Na2YAsO4 in P2/m
functional: r2SCAN meta-GGA
onset of the high-absorption region (α ≥ 10/μm): 3.796 eV
reflectivity R(λ = 589 nm): 16.69 %
index of refraction n for 589 nm light: 2.381
k (589 nm): 0.002
index of refraction n for 193 nm light: 2.301
k (193 nm): 1.290

cubic inverse perovskite Ca3GeO, at p = 4 GPa
functional: r2SCAN-L
onset of the high-absorption region (α ≥ 10/μm): 1.033 eV
reflectivity R(λ = 589 nm): 34.49 %
index of refraction n for 589 nm light: 3.251
k (589 nm): 1.334
index of refraction n for 193 nm light: 1.065
k (193 nm): 1.423

KRbU2O6 in Fm-3m, [111] axis strained uniaxially by +3%
functional: HLE16
onset of the high-absorption region (α ≥ 10/μm): 1.609 eV
reflectivity R(λ = 589 nm): 21.93 %
index of refraction n for 589 nm light: 2.565
k (589 nm): 0.658
index of refraction n for 193 nm light: 0.751
k (193 nm): 0.876

Ca2TiGeO6 in I4/m
functional: MS2
onset of the high-absorption region (α ≥ 10/μm): 3.891 eV
reflectivity R(λ = 589 nm): 15.46 %
index of refraction n for 589 nm light: 2.296
k (589 nm): 0.000
index of refraction n for 193 nm light: 2.189
k (193 nm): 0.724

Ba2La2O5 in P21/c
functional: PBEsol0
onset of the high-absorption region (α ≥ 10/μm): 6.326 eV
reflectivity R(λ = 589 nm): 10.86 %
index of refraction n for 589 nm light: 1.983
k (589 nm): 0.000
index of refraction n for 193 nm light: 2.712
k (193 nm): 0.196

HfSn2S4Se2 in P-3m1
functional: TASK
onset of the high-absorption region (α ≥ 10/μm): 2.936 eV
reflectivity R(λ = 589 nm): 23.75 %
index of refraction n for 589 nm light: 2.900
k (589 nm): 0.047
index of refraction n for 193 nm light: 2.868
k (193 nm): 1.770

Ba2CaB6O12 in R-3
functional: DFT (PBEsol)
onset of the high-absorption region (α ≥ 10/μm): 6.533 eV
reflectivity R(λ = 589 nm): 7.872 %
index of refraction n for 589 nm light: 1.780
k (589 nm): 0.000
index of refraction n for 193 nm light: 2.317
k (193 nm): 0.111

boron monoselenide in P-3m1
functional: HSE06+D3(BJ)
onset of the high-absorption region (α ≥ 10/μm): 4.220 eV
reflectivity R(λ = 589 nm): 20.58 %
index of refraction n for 589 nm light: 2.660
k (589 nm): 0.000
index of refraction n for 193 nm light: 4.036
k (193 nm): 1.631

cadmium metagermanate in R-3c
functional: r2SCAN meta-GGA
onset of the high-absorption region (α ≥ 10/μm): 3.794 eV
reflectivity R(λ = 589 nm): 13.65 %
index of refraction n for 589 nm light: 2.172
k (589 nm): 0.002
index of refraction n for 193 nm light: 2.245
k (193 nm): 0.744

Ag2GeSTe2 in Cmc21, [100] axis strained uniaxially by -1.6%
functional: r2SCAN meta-GGA
onset of the high-absorption region (α ≥ 10/μm): 0.947 eV
reflectivity R(λ = 589 nm): 30.00 %
index of refraction n for 589 nm light: 2.900
k (589 nm): 1.167
index of refraction n for 193 nm light: 1.781
k (193 nm): 2.004

Na3CrH6 in C2/m, -1.5% biaxial strain in the (001) plane, other dimensions held
functional: r2SCAN meta-GGA
onset of the high-absorption region (α ≥ 10/μm): 4.269 eV
reflectivity R(λ = 589 nm): 9.823 %
index of refraction n for 589 nm light: 1.913
k (589 nm): 0.000
index of refraction n for 193 nm light: 1.643
k (193 nm): 0.991

Pb2ZnGe2O7 in P-421m, at p = 6 GPa
functional: r2SCAN meta-GGA
onset of the high-absorption region (α ≥ 10/μm): 4.184 eV
reflectivity R(λ = 589 nm): 12.96 %
index of refraction n for 589 nm light: 2.125
k (589 nm): 0.000
index of refraction n for 193 nm light: 2.066
k (193 nm): 1.186